Calculated properties

Within r2SCAN+SOC, Br8GeLi6 in Fm-3m, No. 225 is found to have a valence spin splitting of 0.00 meV, a valence spin splitting coefficient α of 0.00 eV Å, a conduction spin splitting of 0.00 meV and a conduction spin splitting coefficient α of 0.00 eV Å.

Within r2SCAN+rVV10, As3GeTe3Y8 in R-3m, No. 166 is found to have a permittivity at 633 nm (ε1) of 5.5 and a permittivity at 633 nm (ε2) of 6.3.

Within r2SCAN+U shifted to the HSE06 gap, TlFeCr2O8 in C2/m is found to have a refractive index at 589 nm (along a) of 2.32, a refractive index at 589 nm (perpendicular to the ab plane) of 2.37 and a refractive index at 589 nm (along b) of 2.43.

Within r2SCAN+rVV10, InOCl in Pmmn is found to have a quadrupole coupling size (O) of 1.89 MHz, a highest NQR line (O) of 0.558 MHz, a field gradient Vzz (Cl) of -10.8 ×10²¹ V/m², a field gradient's asymmetry (Cl) of 0.29, a quadrupole coupling size (Cl) of 21.3 MHz and a highest NQR line (Cl) of 10.8 MHz.

Within r2SCAN+rVV10, C3H5AgOS2 in P21/c is found to have a gap slope with pressure of -67.4 meV/GPa, a calculated gap slope with log volume of 0.96 eV, a calculated least direct gap slope with log volume of 1.00 eV and a hydrostatic bulk modulus of 14.3 GPa.

CsNaBr2 in P4/nmm was studied in r2SCAN+rVV10 shifted to the HSE06 gap, where its refractive index at 589 nm (across c) equals 1.66 and its refractive index at 589 nm (along c) equals 1.67.

MgZn13 in Fm-3c, No. 226 was studied in r2SCAN, where its unscreened plasma energy of free electrons equals 4.80 eV, its lowest plasmon equals 11.89 eV, its plasmonic quality −ε1/ε2 at 633 nm equals 0.50, its sunlight absorbed by an opaque piece equals 25 %, its daylight through a 10 nm film equals 7 % and its mean interband ε2 from 800 to 2500 nm equals 66.

Within r2SCAN, Al2CrTi3 in Cmmm, No. 65 is found to have a reflectance (450 nm) of 56 %, a reflectance (550 nm) of 59 %, a reflectance (633 nm) of 58 % and a reflectance (650 nm) of 59 %.

In7SnSr2 in P-4m2, No. 115 was studied in r2SCAN, where its states at the Fermi level per eV per atom of its element (Sr 4d) equals 0.16, its states at the Fermi level per eV per atom of its element (In 5s) equals 0.055, its states at the Fermi level per eV per atom of its element (In 5p) equals 0.19, its states at the Fermi level per eV per atom of its element (Sn 5s) equals 0.097 and its states at the Fermi level per eV per atom of its element (Sn 5p) equals 0.24.

Within r2SCAN+rVV10, C15H13KN2OS2 in P-1, No. 2 is found to have a volume of 10.8 Å³/atom.

Sr11LaFe6Mo6O36 in P1 was studied in r2SCAN+U, where its electron density of states mass equals 3.0 m_e, its effective density of conduction states at 300 K equals 1.3e+20 per cm³, its distance to the next conduction band of its spin equals 0.21 eV, its distance to the conduction bottom of the other spin equals 0.54 eV, its hole mass equals 2.3 m_e and its hole density of states mass equals 3.3 m_e.

CoFeSnTa in F-43m, No. 216 was studied in r2SCAN, where its calculated band gap equals 0.00 eV.

Ba4InO8Ta in Cmmm, No. 65 was studied in r2SCAN, where its bulk modulus equals 111 GPa.

S4Ti5 in I4/m, No. 87 was studied in r2SCAN, where its permittivity at 633 nm (ε1) equals -0.86 and its permittivity at 633 nm (ε2) equals 16.

Within r2SCAN, Au8CaMg2 in C2/m, No. 12 (remark: metallic, and in good metals electrons carry most of the heat) is found to have a bulk over shear modulus of 3.64, a longitudinal sound speed of 3.21 km/s, a transverse sound speed of 1.44 km/s, a mean sound speed of 1.63 km/s, a Debye temperature of 184 K and a minimum lattice thermal conductivity of 0.49 W/(m K).

Within r2SCAN, CsPaGeO5 in C2/c is found to have an electron density of states mass of 32 m_e, an effective density of conduction states at 300 K of 4.5e+21 per cm³, a distance to the next conduction band of 0.00 eV, a hole mass of 2.3 m_e, a hole density of states mass of 4.3 m_e and an effective density of valence states at 300 K of 2.2e+20 per cm³.

In2Mg2Pd3 in R-3m, No. 166 was studied in r2SCAN, where its interband ε2 (3 eV) equals 5.7 and its interband ε2 (5 eV) equals 4.8.

Within r2SCAN, Mg6Cu16Si7-type Ge7Nb6Ni16 is found to have a field gradient Vzz (Nb) of 3.85 ×10²¹ V/m², a field gradient's asymmetry (Nb) of 0.00, a quadrupole coupling size (Nb) of 29.8 MHz and a highest NQR line (Nb) of 4.97 MHz.

Within r2SCAN+rVV10, Br4LiSc in P2/m, No. 10 is found to have an electron mass (along b) of 0.55 m_e.

Li7O6Os in P1, No. 1 was studied in HSE06, where its calculated band gap equals 2.83 eV.

AlSnY in Cmcm, No. 63 was studied in r2SCAN, where its mean Bader basin volume (Y) equals 17.3 Å³, its mean Bader basin volume (Al) equals 19.1 Å³ and its mean Bader basin volume (Sn) equals 34.4 Å³.

L10 AgSbTe2 was studied in r2SCAN+rVV10, where its shear modulus equals 23.0 GPa, its Young's modulus equals 61.2 GPa, its Poisson ratio equals 0.33, its density equals 7.26 g/cm³, its hydrostatic bulk modulus equals 60.2 GPa and its universal anisotropy index equals 2.0. Experimentally, AgSbTe2 (Fm-3m) has a density of 7.12 g/cm³ (composition possibly Ag19Sb29Te52) and a bulk modulus of 45 GPa.

PdPtGa in Pnma was studied in r2SCAN, where its resistivity times mean free path along worst axis equals 19.0 ×10⁻¹⁶ Ω m².

Within r2SCAN, ZrPd6Pt2 in C2/m is found to have a states at the Fermi level of 0.92 per eV per atom.